Simulation summary

With r2SCAN on r2SCAN+rVV10 geometries, we obtain for a C atom (in C5H5Mg; bonded to H and 2 C, and to N of the surface) of reacted MgCp2 (split into C5H5Mg (on N and Si) and C5H5 (on Si)) on bare β-Si3N4 (0001) surface (surface coverage 0.67 nm⁻²) (remark: the surface is metastable, as it has a lower form; other products may be lower) a Q_Bader of C (ground state) of 0.34 e, a Bader charge on C in the core-hole state, including the charge of the hole of -0.66 e and a ΔN_Bader of the adsorbate (core-hole state minus ground state, overestimates charge transfer) of 0.74.

With DD-PBE0 on HSE06 geometries, we obtain for substitutional magnesium on the aluminum site paired with the nitrogen vacancy (Mg_{Al}–V_{N}) in aluminum nitride (charge +1, spin 1/2, about Cs symmetry, nucleus: Al with 3 N at 1.82 to 1.83 Å, 3.6 Å from the atom with the most spin) (remark: the isotropic part lacks core polarization) an isotropic component of the aluminum-27 hyperfine interaction of -7.59 MHz and a ²⁷Al anisotropic hyperfine constant b (A∥ = a + 2b) of 4.14 MHz.

Calculations on a surface Hf atom (bonded to 6 O; 1.7 Å below the adsorbate-free surface's top heavy atom) beside intact adsorbed hexafluoroacetylacetone (enol) on aminated m-HfO2(001) surface with bridging NH2 and bridging OH coverages of 3.8 and 3.8 nm⁻², respectively (surface coverage 0.95 nm⁻²) with PBEsol ΔSCF on r2SCAN+rVV10 geometries (remark: its lab check passed, but had no case like this; the surface is metastable, as it has a lower form; its calibration, in a metal, may not carry over; at best metastable, as a reacted form is lower; a bond of the surface opens; less sure for a transition metal in a compound) yield a BE(Hf 4f7/2) relative to E_vac of the surface prior to adsorption (single-line experimental calibration) of 20.46 eV.

With r2SCAN, we obtain for a self-supporting film (orientation (110), thickness 2.94 nm) of molybdenum disilicide (space group No. 139) (13-atomic-layer slab, ordered F adsorption on the top side at a coverage of 5.6 × 10¹⁴ atoms/cm²) a density of states at the Fermi energy per conductor atom of 0.176 states/(eV atom).

Calculations on the reaction AlI3* → AlI2* + I* on Al/Sc-terminated Al3Sc(111) precovered with 2.5 (MeCp) per nm² (slab area 2.03 × 10⁻¹⁴ cm² per cell) with harmonic transition-state theory on optB88-vdW//rev-vdW-DF2 (remark: the same calculation in rev-vdW-DF2 missed its lab check on clean surfaces' barriers; the surface itself rearranges; may include a further rebuilding of the surface; may be too fast, as any rise to the separated fragments isn't counted) yield a log10 of the probability of reaction per impinging gas molecule at 300 °C, provided the layer does not block it of 0.0.

Calculations on the reaction Rh(hfac)(CO)2(g) + 9/4 N2H4(g) → Rh(s) + CO2(g) + 4 HCN(g) + 2 CO(g) + 1/4 N2(g) + 6 HF(g) (hfac: hexafluoroacetylacetonate) with optB88-vdW//rev-vdW-DF2 (remark: this method missed its lab check, putting depositions too far uphill) yield an electronic reaction energy ΔEr of 2.10 eV, a free energy change of the reaction at 200 °C, 1 bar of each gas of -6.00 eV, a free energy change of the reaction at 300 °C, 1 bar of each gas of -7.51 eV and a free energy change of the reaction at 400 °C, 1 bar of each gas of -9.02 eV.

With r2SCAN, we obtain for substitutional phosphorus on the silicon site paired with hydrogen in an interstitial position (P_{Si}–H_{i}) in zircon-type hafnium silicate (charge state -2) a Bader charge of one O atom 4.1 Å from the defect center of -1.46 e, a Bader charge of one O atom 4.3 Å from the defect center of -1.47 e and a Bader charge of one Hf atom 5.1 Å from the defect center of 2.68 e.

With optB88-vdW//rev-vdW-DF2, we obtain for RuCl4* dissociation to RuCl3* + Cl* on the Ru/Si termination of CsCl-type RuSi(110), Cl-precovered at 6.2 nm⁻² (slab area 0.97 × 10⁻¹⁴ cm² per cell) (remark: the same calculation in rev-vdW-DF2 missed its lab check on clean surfaces' barriers; the saddle has no imaginary mode on a rigid slab; the surface itself rearranges; the layer rearranges into a higher form than its reference, and a lower one may exist; the search may have missed a lower arrangement of the layer) a ΔEa,app (covered − clean), with gas-phase reference states of 1.73 eV.

With r2SCAN on PBEsol geometries, we obtain for Pt randomly substituted for Ni in nickel disilicide (space group No. 225) (36% of Ni sites, equivalent to 12.1 per 100 total lattice sites) a g(EF), electronic density of states per atom at the Fermi level of 0.25 states/(eV atom).

Calculations on a free-standing (011) film of 8 cation layers cut from polar orthorhombic (Pca21) Hf0.5Zr0.5O2 (polar axis c, Hf and Zr in alternate planes, at -1.5% biaxial strain, with 1 × (OH⁻ added on the positive face and H⁺ added on the negative face) per 36 Å² cell) with HSE06 on r2SCAN+rVV10 geometries (remark: not checked against measurements; the bare film is only metastable; sensitive to the arrangement of H) yield an ionization potential change ΔI compared with the bare slab (bulk valence band top to vacuum level, both faces averaged) of 0.51 eV.

With rev-vdW-DF2, we obtain for Al(CH3)2Cl adsorbed on Al-terminated θ-CuAl2(001) precovered with 3.8 (Cp) per nm² (slab area 1.83 × 10⁻¹⁴ cm² per cell) (remark: the surface itself rearranges; an adsorbed state may be short-lived; the search may have missed a lower arrangement of the layer) a sum of net atomic Bader charges over the adsorbate of -0.03 e, a work function change upon adsorption, ΔΦ of 0.39 eV and a harmonic ν_max of the adsorbate of 2996 cm^-1.

Calculations on Zn randomly substituted for Si in nickel monosilicide (space group No. 62) (c = 3.1/100 per lattice site, or 6% relative to Si sites only, static ions, directional average) with r2SCAN + Kubo-Greenwood on PBEsol geometries (remark: over 15% unsure, as the sampled cells differ; the extrapolation to zero broadening is over 20% unsure) yield a residual electrical resistivity of 12.6 μΩ-cm and a specific residual resistivity of the defects ρ0/c of 4.0 μΩ cm per % of sites.

Calculations on an O atom (bonded to 4 In; 3.61 Å from the defect) at interstitial H (charge -1; as a hydroxyl; nearest metals Ga at 2.4 Å, Ga at 2.5 Å, Zn at 2.5 Å, In at 2.7 Å and In at 2.7 Å) in a-InGaZnO (In:Ga:Zn = 3:2:1) with HSE06 on r2SCAN geometries (remark: such values missed their lab check; a learned potential made the glass; it may ionize in a larger cell; metals trap two of the electrons, and in HSE06 such forms are almost never as stable as charge +1) yield an oxygen-17 quadrupolar coupling C_Q of 3.66 MHz.

With harmonic transition-state theory on optB88-vdW//rev-vdW-DF2, we obtain for the reaction N2H4* → NH2NH* + H* on Mo(110) precovered with 5.3 Cl per nm² (1.12 nm² cell) (remark: the same calculation in rev-vdW-DF2 missed its lab check on clean surfaces' barriers; the layer rearranges into a higher form than its reference, and a lower one may exist; any barrier to entering the layer is left out) a log10 of the probability of reaction per impinging gas molecule at 300 °C, provided the layer does not block it of 0.0.

With ωB97X-D3(BJ), we obtain for the transition state of the gas-phase protolysis Pt(MeCp)(CH3)3 + CH3C(O)OH → Pt(CH3C(O)O)(MeCp)(CH3)2 + CH4 (via the spin-singlet route) a d(H–C) of the forming bond of 1.41 Å and a Mayer bond index for the forming H-C bond of 0.44.

With rev-vdW-DF2, we obtain for atomic Cl adsorbed on Si-terminated Mo3Si(110) precovered with 8.9 Si per nm² (slab area 1.35 × 10⁻¹⁴ cm² per cell) a shortest Cl-Si distance (adsorbate Cl, surface Si) of 2.09 Å.

Calculations on Y/1T-SnS2 monolayer (single adatom) with rev-vdW-DF2 (remark: the same calculation in r2SCAN+rVV10 missed its lab check on barriers) yield an Ed (hopping, easiest direction) of 1.091 eV.

With HSE06, we obtain for Ga on Si's site next to interstitial Cu in alpha-quartz SiO2 (space group P3221) (charge -1, spin 1/2, about C1 symmetry, nucleus: O with 2 Si at 1.60 to 1.64 Å, 3.24 Å from the atom with the most spin) (remark: this charge is never the stable one) a ¹⁷O A-tensor eigenvalue of smallest magnitude of -21.1 MHz, a principal component of A(¹⁷O) with the second-largest magnitude of -21.3 MHz, an oxygen-17 hyperfine interaction tensor eigenvalue farthest from zero of -36.5 MHz and a core contribution to the ¹⁷O Fermi contact term of 3.56 MHz.

Calculations on Pd ad-cluster of 6 atoms on Ag(111) (lowest-energy structure found, unreacted with the surface) with PBEsol (remark: the same calculation in r2SCAN+rVV10 missed its lab check; rests on an intact structure that is metastable against reacting with the surface) yield a −E_form per atom of the adsorbed cluster, relative to isolated adatoms (positive = stable) of 0.65 eV, a detachment energy of one atom to an isolated adatom of 0.94 eV, an energy per metal atom referenced to the bulk phase of the metal of 0.82 eV, an Eb = (E_slab + n E_atom − E_cluster/slab)/n of 3.62 eV, a fragmentation energy into adsorbed clusters of 4 and 2 atoms of 1.35 eV and a fragmentation energy into adsorbed clusters of 3 and 3 atoms of 1.38 eV.

With PBE0-D3(BJ)/SMD//B3LYP-D4, we obtain for aqueous Ti–N bond cleavage by HF and H3O⁺ in the TiF3-NHTi(OH)3 cluster model of an oxidized titanium nitride surface (3 additional explicit water molecules, 1 M preassociated etchant, incoming ligand binds to the metal first) (remark: this method missed its lab check; includes the metal's uptake of water; the metal may hold too few waters; forms with a further bridge, which can be much lower, were left out) a Gibbs energy change ΔG for forming the prereaction complex from the separated reactants at 25 °C of -63.9 kJ/mol, a G_rel of the 1st TS (forming Ti–F bond, 25 °C, zero at separated reactants) of -50.1 kJ/mol, a free energy of intermediate 1 (bond not yet cleaved, new ligand other than water bound to the metal) at 25 °C with respect to the separated reactants of -55.9 kJ/mol, a second-intermediate free energy referenced to the free reactants (bond not yet broken, entering group other than water bonded to the metal, 25 °C) of -100.8 kJ/mol, a ΔG(TS3, Ti–N cleavage + H transfer) vs. separated reactants at 25 °C of -62.9 kJ/mol and a ΔG of the product complex vs. separated reactants (25 °C) of -178.3 kJ/mol.

With binary-encounter-Bethe (BEB) theory on G0W0 levels//ωB97X-D3(BJ), we obtain for gaseous B(CH2tBu)Cl2 (name: dichloro(neopentyl)borane) (remark: not checked against measurements) a 12 eV total electron ionisation (EI) cross-section of 0.191 Å², a 15 eV total electron ionisation (EI) cross-section of 2.46 Å², a 20 eV total electron ionisation (EI) cross-section of 7.87 Å², a 30 eV total electron ionisation (EI) cross-section of 15.6 Å², a 50 eV total electron ionisation (EI) cross-section of 21.7 Å² and a 70 eV total electron ionisation (EI) cross-section of 22.9 Å².

Calculations on interstitial H in amorphous In-W-Zn oxide (In:W:Zn = 3:1:2) (155-atom sample no. 5, Fermi level at the conduction band minimum, against ½H2) with HSE06 (remark: a learned potential made the glass; not checked against measurements) yield a ΔEf of the most stable configuration among the sites, q = +1 of -0.58 eV and a formation energy at the energetically preferred site for net charge -1, taking only the hydride form for the -1 state of 0.01 eV.

Calculations on the band of the Si-H stretch of SiH bonded to three Si (2 modes per cell) beside the reacting site before the step SiH3Cl(g) → SiH3* + Cl* (at two bonded surface atoms (bare Si and bare Si)) on otherwise H-covered Si(110) (1.3 nm² cell) with rev-vdW-DF2 yield an intensity-weighted average harmonic wavenumber of 2069 cm^-1.

Calculations on the tellurium vacancy paired with hydrogen in an interstitial position (V_{Te}–H_{i}) in zinc telluride (charge +1, C2v symmetry, local vibrational mode: the highest of 4 found about its light atoms, an asymmetric Zn-H-Zn stretch) with r2SCAN (remark: rough, as the stretch pulls hard on its neighbours) yield a harmonic frequency ω of 1088 cm^-1, a harmonic vibrational frequency (64-site supercell, single k-point) of 1079 cm^-1 and a harmonic frequency with the defect's H replaced by D of 771 cm^-1.